* SiSeS in C2/m, (001) surface, ending in Se over S, from the bulk band edges: HSE06 hybrid DFT EA 3.20 eV
* β-silicon nitride, P–O defect pair (P(Si)–O(i)): HSE06 hybrid DFT magnetic moment (q = +1) 0 Bohr magnetons, magnetic moment (q = 0) 1 Bohr magnetons, magnetic moment (q = -1) 0 Bohr magnetons
* MgSi23 in #223, (100) face, terminated by 6 Si (out of MgSi6), with 2 Si beneath: r2SCAN meta-GGA work function 4.89 eV
* ZnSn0.25Ge0.75As2 in I-42d, random alloy: r2SCAN+rVV10 average first-neighbour Sn–As interatomic distance 2.59 Å, average first-neighbour Ge–As interatomic distance 2.44 Å
* MgCd3S4 in P-43m, interstitial S: r2SCAN+rVV10 with HSE06 band edges free-to-bound emission linewidth at 300 K (electron capture in charge state +1) 0.38 eV
* La2MgGeO6 in R-3, (10-11) surface, ending in half a plane of Mg over O, from the bulk band edges: r2SCAN meta-GGA IP 4.19 eV
* Ge2SiAs3 in C2/m, Si vacancy, in the growth that favours it most: r2SCAN+rVV10 with HSE06 band edges (remark: further charges may be stable) formation energy with the Fermi level at midgap 1.41 eV
* In6MoO12 in R-3, interstitial O: r2SCAN with HSE06 band edges no. of unpaired e⁻ (charge +3) 1, no. of unpaired e⁻ (charge +1) 1, no. of unpaired e⁻ (charge 0) 0.00, no. of unpaired e⁻ (charge -2) 0.00